Computed values

Compound  Space group  Case  Theory  Remark  Result
GaAs  F-43m  P on As's site at the Ga core of the perfect 60° dislocation, Burgers vector 1/2⟨110⟩, line along ⟨110⟩, glide plane (111), core structure: glide set, with a 5/7 ring and a single period, one defect per 16.0 Å of line  HSE06 on r²SCAN geometries  the same calculation in r2SCAN missed its lab check in Si  defect–dislocation interaction energy, attraction counted as positive, Fermi energy 0.17 eV above the valence band edge 0.13 eV; defect–dislocation interaction energy, attraction counted as positive, Fermi energy 1.08 eV above the valence band edge 0.13 eV
amorphous In-Ga-Zn-O (In:Ga:Zn = 2:3:1)  -  O atom (bonded to 1 In and 2 Ga; 2.59 Å from the defect) at interstitial H (charge -1; as H on metal; nearest metals Ga at 1.7 Å, Zn at 1.8 Å, Ga at 2.7 Å, Ga at 3.1 Å and In at 3.2 Å)  HSE06 on r²SCAN geometries  such values missed their lab check; a learned potential made the glass; usually not the lowest form at this charge  electric quadrupole coupling constant C_Q of the O-17 nucleus 5.25 MHz
inverse spinel zinc orthostannate  No. 91  interstitial gold (Au(i))  DFT (r2SCAN)  the guest may have taken a host atom's site; this charge state isn't settled  net atomic charge of Au from Bader analysis, defect charge state +3 1.16 e
O vacancy near the Al2O3/In-terminated InP(001) interface  -  4.6 Å into the amorphous Al2O3 from interface 1, the upper cation-terminated (001) face of InP against Al2O3, at a site bonded to 3 Al, Fermi level at the VBM of InP, against O2 molecules  HISS  one site in one model; a charge may be bound only by the small cell; a lower structure may be missing; not checked against measurements  E_f (q = +2) 0.50 eV
HfSi(210) surface reaction SiCl2CH3* → SiClCH3* + Cl* (Si-terminated slab, cell edges b < c < a)  -  -  harmonic transition-state theory on optB88-vdW//rev-vdW-DF2  the same calculation in rev-vdW-DF2 missed its lab check on barriers  log10(k_1/s⁻¹), forward step, T = 200 °C 12.3; log10(k_1/s⁻¹), forward step, T = 300 °C 12.4; log10(k_1/s⁻¹), forward step, T = 400 °C 12.5; log10 of the reverse reaction rate per site in s⁻¹ at unit coverages and 300 °C 9.9
bare CoSi2(111), ending in a Si-Co-Si trilayer  -  ordered monolayer of the carboxylic acid C9H18O2 (R-COOH → RCOO* + ½ H2, R = octyl)  optB88-vdW on rev-vdW-DF2 geometries  this kind of calculation missed its lab check; at one density or more, includes a rearrangement of the surface  energetically most favorable coverage on a per-molecule basis (out of 3.28, 4.1 and 5.47) 4.10 molecules/nm²
the aqueous cleavage of the Ge-Ge bond of Ge(GeH3)(OH)2-GeH3 (a cluster model of germanium) by water  -  no further explicit waters, etchant at 1 mol/L, an alternative to the lowest path found, direct path with no adduct  r²SCAN-D4/SMD//B3LYP-D4  this method missed its lab check; ωB97M-V's barriers for Ge and SiGe are far above those from measured etch rates  overall free-energy barrier ΔG‡ (25 °C, largest climb from the reactants or any earlier minimum) 164.4 kJ/mol
InAs (F-43m) with 6.25% of the In atoms replaced by Ca (1.1×10²¹ cm⁻³)  -  ordered neutral dopants, r2SCAN+rVV10 lattice parameters of the pristine host, spin-orbit coupling neglected  HSE06 on r²SCAN geometries  this method missed its lab check  computed bandgap shift of the undoped host with the same number of holes and a uniform compensating background -0.011 eV; increase in the absorption threshold energy on adding the same number of holes to the undoped host in jellium 0.585 eV; hole effective mass from the plasma frequency (undoped host in jellium, same p) 0.478 m0; unscreened plasma energy E_p of the host crystal with the same hole density compensated by jellium instead of dopant ions 1.79 eV
hexagonal gallium nitride  -  complex of a tin-for-gallium substitution and a nitrogen-site vacancy (Sn(Ga)–V(N)), charge +1, spin 1/2, about C1 symmetry, nucleus: Ga with 3 N at 1.92 to 1.96 Å, with the most spin  hybrid DFT (HSE06)  the isotropic part lacks core polarization  isotropic hf interaction constant a of ⁶⁹Ga 703 MHz; anisotropic part (A∥ − a_iso)/2 of the ⁶⁹Ga hyperfine interaction 38.9 MHz
product adduct in the gas-phase ligand-exchange reaction of CoCl2 with Zn(C2H5)2 to give Co(C2H5)Cl and Zn(C2H5)Cl  -  S = 3/2  PBE0-D3(BJ)//ωB97X-D3(BJ)  not checked against measurements  enthalpy change from the free reactants at 298 K -124.1 kJ/mol
cubic aluminum (Al)  No. 225  atomic N_ads on the (111) face, unreconstructed, B step (close-packed, triangular microfacet), vicinal (332), terrace width 13.1 Å, 1 N per 8.5 Å of step, N at the step bonded to 2 step-foot, 1 terrace and 1 step-edge Al  DFT (PBEsol)  -  vertical distance above the unrelaxed step edge -1.41 Å; lateral offset from the unrelaxed step edge toward the lower terrace 1.46 Å; nearest N–Al separation 1.92 Å
reaction RhCp(CO)2* → Rh(CO)2* + (Cp)* on Rh(111) precovered with 5.7 CO per nm²  -  supercell area of 1.57 nm²  rev-vdW-DF2  DFT didn't follow the whole path  Rh-C bond length in the transition state (breaking bond) 2.17 Å; transition-state imaginary-mode wavenumber with immobile slab atoms, sign dropped 108 cm⁻¹; transition-state net Bader charge of the adsorbate 0.13 e; ZPE correction to E_a,fwd -0.09 eV
bare monoclinic HfO2(001)  -  surface O atom (bonded to 2 Hf, and to Cl of the adsorbate; 0.1 Å above the adsorbate-free surface's top heavy atom) beside reacted Cl2 (split into Cl (on Hf) and Cl (on O)), coverage 0.95 per nm²  r²SCAN ΔSCF on r²SCAN+rVV10 geometries  its lab check passed, but had no case like this; the surface is metastable, as it has a lower form; other products may be lower; less sure, as electrons probably drifted into a level that the hole pulls down  O 1s BE (vs. E_vac of the adsorbate-free surface, one-point calibration to experiment) 538.07 eV; O 1s chemical shift referenced to the substrate's own O 1s line 2.02 eV; final-state contribution to the O 1s core-level shift relative to the substrate peak 0.23 eV
a regular Al-O bond near the interface of amorphous Al2O3 on SnO(001)  -  0.4 Å into the amorphous Al2O3 from interface 1, total charge 0, reaction: Al-O + H2O → Al-OH + H-O  RPBE + transition-state theory with a kT/h prefactor  one path at one site in one model; may include a change elsewhere in the stack; not checked against measurements  log10(k_f/s⁻¹) with zero-point energy correction at 125 °C 9.5; log10(k_f/s⁻¹) with zero-point energy correction at 400 °C 11.1; base-10 logarithm of the reverse rate constant (s⁻¹) including zero-point energy at 125 °C 9.1; base-10 logarithm of the reverse rate constant (s⁻¹) including zero-point energy at 400 °C 10.9
hexagonal niobium disilicide (NbSi2)  No. 180  molybdenum impurity atoms dissolved, chemical potentials bounded by the elemental phases or spontaneous vacancy formation, competing compounds not considered  PBEsol on r²SCAN geometries  the same calculation in r2SCAN missed its lab check; this route is in doubt  Q (V_Nb mechanism, equilibrium, Nb-rich, from the most stable site) 8.81 eV; equilibrium E_a for Nb-vacancy-assisted diffusion from the ground-state site, Si-rich 6.83 eV
first transition state for H3PO4-assisted hydrolysis of the Si–N bond in Si(OH)3-NHSi(CH3)3 (SiCN cluster model) in aqueous solution  -  3 further explicit waters, etchant at 1 mol/L, associative path; at this point: Si-O forms  B3LYP-D4/C-PCM  -  r(Si–N_leaving) 1.869 Å; absolute value of the imaginary frequency 163 cm⁻¹; r(Si–O, forming) 2.298 Å; entering group–reaction centre–leaving group angle 173 °
an O vacancy with added N near the interface of amorphous HfO2 on amorphous InGaZn4O7  -  0.2 Å into the amorphous HfO2 from interface 1  hybrid DFT (HSE06)  one site in one model; the passivant doesn't stay bonded at the defect; a nearby site is lower; a lower state of another sort isn't counted; includes a wider rearrangement of the stack; this method missed its lab check  (+5/+4) charge transition level above the VBM of amorphous InGaZn4O7 1.76 eV; (+5/+2) charge transition level above the VBM of amorphous InGaZn4O7 1.85 eV
dimerized Ge(100)-(2×1), θ(H) = 1 ML, one H on every dimer atom  -  reaction Ge-H* + AlCl3 → Ge-AlCl2* + HCl (ligand exchange on a hydrogen-ended surface), 1.28 nm² supercell  rev-vdW-DF2//r²SCAN+rVV10  not checked against measurements; a higher saddle may lie on the way; other bonds change too  energy barrier measured from the adsorbed state 1.24 eV; TS energy vs. separated reactants 0.45 eV; reverse activation barrier measured from the adsorbed final state 0.35 eV; max(E_j − E_i) over all states i and later states j of the reaction path, including the desorbed state 1.43 eV
initially bare rutile SnO2(110), after replacing 2.3 O per nm² by S  -  1.29 nm² supercell  HSE06//r²SCAN+rVV10  sensitive to the slab's thickness  ΔE_vac vs. the unmodified surface (referenced to the potential deep in the slab) 0.08 eV
amorphous InGaO_x (In/Ga = 1/1)  -  H atom (neighbours In at 1.73 Å (which has 4 O); nearest O at 2.33 and 2.72 Å) at an O vacancy with one H 2.5 Å away (charge -1; as H on metal; the missing O was bonded to 3 In; the metals nearest to the vacant site are In at 1.6 Å, In at 1.9 Å, In at 2.2 Å, Ga at 3.2 Å and In at 3.5 Å)  DFT (r2SCAN)  such values missed their lab check, which had only other elements; a learned potential made the glass; metals trap two of the electrons, and in HSE06 such forms are almost never as stable as charge +1  ²H C_Q 0.057 MHz; η_Q 0.18
Sb/N co-substituted rutile TiO2 (1 Ti-site Sb and 1 O-site N per 16 f.u.)  -  lowest-energy ordering among those sampled, stress-free, SG Fmm2, parent rutile axes labelled so that a ≤ b  DFT (LDA)  not checked against measurements; functionals disagree on whether it's polar; undoped rutile TiO2 comes out much too soft; includes local shifts around the defects  average polar displacement of Ti along a 0.009 Å; mean Ti polar displacement along the b axis 0.009 Å; average c-axis polar displacement of titanium atoms 0.000 Å
single W atom adsorbed on a pseudomorphic Pt bilayer on Ir(111)  -  -  r²SCAN+rVV10  not checked against measurements; the added element's arrangement is assumed  adatom migration barrier for hopping in the most favourable direction 0.169 eV; E_exch, barrier for swapping with a top-layer atom 0.724 eV
α-Al2O3  R-3c  Mg on Al's site next to Zn on Al's site, charge 0, spin 1, about C1 symmetry, nucleus: Al with 6 O at 1.83 to 2.01 Å, 1.84 Å from the atom with the most spin  PBEsol on HSE06 geometries  -  ²⁷Al C_Q 3.23 MHz; net unpaired spin inside the atomic Voronoi polyhedron -0.003 electrons
ferroelectric LiTaO3  R3c  Sc on Ta's site  G0W0 from r²SCAN + r²SCAN relaxation energies  less sure for a partly filled d or f shell; the host's gap is unsure; not converged with the cell's size; not checked against measurements  double donor level (+2/+1) above E_v 1.46 eV
m-zirconia  -  complex of a chlorine-for-oxygen substitution and an yttrium-for-zirconium substitution (Cl(O)–Y(Zr)), ground-state configuration in each charge state  DD-r²SCAN  not checked against measurements  Ω_rel at q = 0 7.4 Å3; rate of change of formation energy with (001) in-plane biaxial tensile strain at charge 0 -359 meV/%; dE_f/dε (uniaxial stress ∥ [100], tensile ε > 0, q = 0) -30 meV/%
HZO (HfZrO4)  No. 65  interstitial palladium (Pd(i))  hybrid DFT (HSE06)  -  d_NN(Pd–O) at q = +4 1.95 Å; d_NN(Pd–O) at q = +3 1.94 Å; d_NN(Pd–O) at q = +2 1.96 Å; d_NN(Pd–O) at q = +1 2.05 Å; d_NN(Pd–O) at q = 0 2.20 Å; d_NN(Pd–O) at q = -2 2.22 Å
fourth first-order saddle point for hydrolytic rupture of the Si-O bond of the Si(OH)F2-OSiH3 cluster (a model of SiO2) in aqueous solution  -  1 further explicit water, in pure water, associative path; at this point: Si-O breaks  ωB97M-V/SMD//B3LYP-D4  -  Wiberg bond index of the Si–O bond to the leaving group 0.20; IAO-derived charge of the silicon center 2.02 e; partial charge on the leaving oxygen from intrinsic atomic orbital analysis -0.88 e
the gas-phase protolysis SiHCl2OCH3 + CH3OH → SiHCl(OCH3)2 + HCl  -  -  r²SCAN-D4//ωB97X-D3(BJ)  the same calculation in ωB97M-V missed its lab check on activation energies; part of the path wasn't followed, so the barrier may be higher  activation enthalpy at 298 K relative to the separated reactants on the singlet surface 39.7 kJ/mol
Si(110) slab with every first-layer Si singly terminated by H  -  O atom (in C5H3F6O2; bonded to H and C; donating an H bond to O) of reacted hexafluoroacetylacetone (enol) (turned into C5H3F6O2 (with H from the slab, on Si)), surface concentration Γ = 0.80 nm⁻²  r²SCAN on r²SCAN+rVV10 geometries  other products may be lower  Q_Bader of O (ground state) -1.17 e; atoms-in-molecules (AIM) charge on O with the core vacancy present and its charge counted -0.76 e; Bader electrons gained by the adsorbate upon core-hole creation (overestimates the charge transfer) 0.11
α-cristobalite SiO2(101) surface with 2.4 OSi(CH3)3 and 2.4 OH groups per nm²  -  O atom (in a molecule with no bond to the surface; bonded to 2 H; accepting an H bond from O, donating 2 H bonds to O) of intact adsorbed H2O, surface concentration Γ = 0.61 nm⁻²  r²SCAN ΔSCF on r²SCAN+rVV10 geometries  its lab check passed, but had no case like this; one of several forms of this termination  O 1s BE (vs. E_vac of the adsorbate-free surface, one-point calibration to experiment) 537.71 eV; O 1s chemical shift referenced to the substrate's own O 1s line 0.45 eV; initial-state contribution to the substrate-referenced oxygen 1s binding-energy shift -0.26 eV; final-state contribution to the O 1s core-level shift relative to the substrate peak 0.71 eV
underdense amorphous InGaZnO4 of density 5.53 g/cm³  -  Ga atom (bonded to 4 O; 3.92 Å from the defect) at two interstitial H from a split H2 (charge 0; as one H on metal and a hydroxyl; the metals nearest to either H are Zn at 1.7 Å, Zn at 1.7 Å, Zn at 2.3 Å, Ga at 2.4 Å and Ga at 2.6 Å)  HSE06 on r²SCAN geometries  such values missed their lab check; a learned potential made the glass  NQCC C_Q for Ga-71 -15.1 MHz
amorphous InZnO_x (In/Zn = 1/2)  -  O atom (bonded to 1 In and 3 Zn at 1.94 to 2.22 Å), undefected host, quenched structure no. 7  LAK on r²SCAN geometries  such values missed their lab check; a learned potential made the glass  electric quadrupole coupling constant C_Q of the O-17 nucleus 3.72 MHz